DFT results

| Compound | Symmetry | Case | Theory | Remark | Result |
|---|---|---|---|---|---|
| Fe<sub>3</sub>Ir | No. 123 | neutral H in an interstitial position, supercell of 32 atoms | DFT-PBEsol | - | electronic DOS in a window of about ±0.4 eV centered on the Fermi energy 0.822 states/eV per atom; near-E<sub>F</sub> spin polarization -10.12 %; net spin magnetic moment per cell 69.54 Bohr magnetons; highest spin magnetic moment among all atomic sites 2.745 Bohr magnetons |
| Mg<sub>2</sub>AgGa<sub>8</sub> | No. 65 | Sn substitutional on Ga (site 3 of 3), 1 in every 24 substituted | r²SCAN+D3(BJ) | doubtful: it includes the strain energy of another functional's geometry | energy of substitution 0.26 eV |
| Cs<sub>4</sub>HF<sub>2</sub>Br | No. 47 | - | DFT-r2SCAN | doubtful: the cell and its end members may not have kept one structure | mixing energy relative to Cs<sub>4</sub>H<sub>3</sub>Br and Cs<sub>4</sub>F<sub>3</sub>Br in the Pmmm structure 22.31 meV atom⁻¹ |
| CoRe<sub>2</sub>O<sub>8</sub> | No. 164 | 2D slab, 1-layer-thick film | rev-vdW-DF2 | - | cleavage energy E<sub>cl</sub> 0.37 J/m2 |